Computed values

gas-phase reaction Hf(NMe2)3(OEt) → HfH(NMe2)3 + MeCHO; ωB97M-V//PBE0-D3(BJ) (remark: not checked against measurements; the saddle lies below the separated products; a lower saddle may have been missed); one-step activation enthalpy at 298 K 202.2 kJ/mol; Δ‡G (one step, 298 K, 1 bar) 208 kJ/mol; Δ‡G (one step, 500 K, 1 bar) 211 kJ/mol; Δ‡G (one step, 700 K, 1 bar) 213 kJ/mol
amorphous multicomponent oxide with In, Ga and Zn cations in a mole ratio of 4:1:1, O atom (neighbours Ga at 1.88 Å (which has 4 O), In at 2.10 Å (5 O), In at 2.11 Å (4 O); 2.62 Å from the defect) at an O vacancy (charge 0; the missing O was bonded to 4 In; nearest metals In at 1.7 Å, In at 1.9 Å, In at 2.4 Å, In at 2.7 Å and In at 3.5 Å); r2SCAN ΔSCF (remark: not checked against measurements; a learned potential made the glass); O 1s core-level binding energy shift relative to the O average in the defect-free film 0.47 eV
CuAl (space group C2/m), (100) surface, outer planes as cut: Al/Al/Cu/Cu at depths of 0.0/0.3/1.2/1.3 Å, axes: 12.1 × 4.1 × 6.9 Å; optB88-vdW//rev-vdW-DF2 (remark: not checked against measurements); work function φ 4.21 eV
free-standing single layer of 1T-SnSe$_{2}$ with one adsorbed antimony atom; r2SCAN+rVV10 + SOC (remark: such values missed their lab check); (2+/1+) double donor level above the valence band -0.18 eV; (2+/1+) double donor level below the conduction band 1.25 eV; Fermi-level position of the +2/+1 charge-state transition, with the vacuum level as zero -6.47 eV
MoP (space group P-6m2), free-standing 1.43 nm thick (0001) film, 9 atomic layers, both faces Mo-terminated; r2SCAN; relaxed interlayer distance between layers 1 and 2 from the top 1.395 Å; relaxed interlayer distance between layers 2 and 3 from the top 1.687 Å; relaxed interlayer distance between layers 3 and 4 from the top 1.578 Å
amorphous SiO$_{2}$ with a surface Si-CH$_{3}$ density of 4.1 nm⁻², O atom (in C5H10O2; bonded to H and C) of reacted tBuCOOH (turned into C6H13O2 (with CH3 from the slab, on Si)), surface coverage 0.69 nm⁻²; r2SCAN+rVV10 (remark: one small patch, and a learned potential made the glass; other products may be lower); oxygen–hydrogen bond length 0.96 Å; oxygen–carbon bond length 1.41 Å; Δz above the uppermost heavy atom of the adsorbate-free surface -0.7 Å
system of two uncharged In atoms in free space, lowest-lying state found, unrestricted orbitals; scalar-relativistic r2SCAN; ⟨S²⟩ at 0.8 Å 0.00; ⟨S²⟩ at 0.9 Å 0.00; ⟨S²⟩ at 1 Å 0.00; ⟨S²⟩ at 1.1 Å 1.02; ⟨S²⟩ at 1.2 Å 2.01; ⟨S²⟩ at 1.3 Å 2.01
aqueous-phase oxidation of GeH$_{2}$(OH)-TeGeH$_{3}$ (a model cluster for GeTe) with H$_{2}$O$_{2}$ at the Ge-Te bond, 1 M etchant, +3 explicit H2O, multi-step oxidation; LC-ωPBE-D3(BJ)/SMD//B3LYP-D4 (remark: this method missed its lab check; B3LYP-D4 and ωB97M-V disagree, so the saddle may be misplaced); ΔG‡(25 °C, largest rise from reactants or any earlier minimum) 142.5 kJ/mol; log10(k$_{Eyring}$/s⁻¹) per bond at 25 °C with 1 mol/L etchant -12.2
Nb2AlC MAX phase (space group P63/mmc); PBEsol + Boltzmann transport (remark: the same calculation in r2SCAN missed its lab check); ρ$_{ph}$ along the a axis at 373 K 16.0 μΩ cm; electrical resistivity due to phonon scattering at 373 K, current along c 70.7 μΩ cm; average electrical resistivity over crystal directions at 373 K, phonon scattering only 21.5 μΩ cm
alpha-aluminum oxide (space group R$\bar{3}$c, No. 167), Se-for-O substitution (SeO), net spin 1 μB at charge +3 and 0 μB at charge +2, in a metastable form at charge +3 and +2; r2SCAN (remark: one charge is never the lowest (negative U); such energies were too low in their lab check); vertical photoluminescence energy for electron capture at charge +3 3.17 eV; vertical optical ionization energy, hole to the valence band, initial charge state +3 3.98 eV
monoclinic (P21/c) ZrO2 with Sb on 18.8% of the cation sites and compensating vacancies on 4.69% of the O sites, stress-free, one quasi-random Zr26Sb6O61 cell; LDA (remark: not checked against measurements); energy difference from the polar Pca2_1 phase, E − E(Pca2_1) 5.9 meV per formula unit
bcc W(110) / 7 atomic planes of N-terminated rock-salt TiN(111) / hcp Ru(0001) junction, layers named in order from the bottom, domain matching 10:9:12 in surface cells, strain within 3.1%, close-packed rows offset in azimuth by 0° then 29° relative to the preceding layer; RPBE (remark: the same calculation in r2SCAN missed its lab check; an idealized interface); work of adhesion per unit area between the lower tungsten crystal and TiN 3.51 J m⁻²; work of adhesion between the TiN and the upper Ru 1.87 J m⁻²